Calculated properties

With DFT-r2SCAN, we obtain for LiAuH2S2 in Pm an atomic volume of 16.4 Å3/atom.

Calculations on NpAl3 in Pm-3m with DFT (LDA) (remark: not the ground state) yield an atomic volume of 18.2 Å3/atom.